Computed values

CoSi2 (Fm-3m), cleavage through a sheet of Ru on Co sites in the (111) plane, fluorite-type structure, 2.05 Ru per nm² or 1 per 4 primitive cells of the plane, neutral cell, cut between atomic planes 1.53 Å apart, with Si outermost on both sides / RPBE on rescaled r2SCAN geometries (remark: not checked against measurements) / change in the rigid work of separation per Ru atom (from the pure crystal's) -0.32 eV / peak traction (in rigid separation, estimated at r2SCAN's peak opening) 24.3 GPa / relative change in the peak traction (from the pure crystal's, estimated at r2SCAN's peak opening) -3.5 %